Calculated properties

Formula  Symmetry  System  Method  Remark  Result
AgBrCl  -  neutral bromine-site vacancy in a sheet, 36-atom supercell  LDA  -  WF 6.63 eV
Hf2Ta3Mo3C8  P1  neutral tantalum on the hafnium site (site 1 of 2), 32-atom supercell  r²SCAN  doubtful: the cells may differ in a second way, such as a distortion that only some of them made, so their differences needn't come from the stated change  largest host-atom relaxation distance 0.135 Å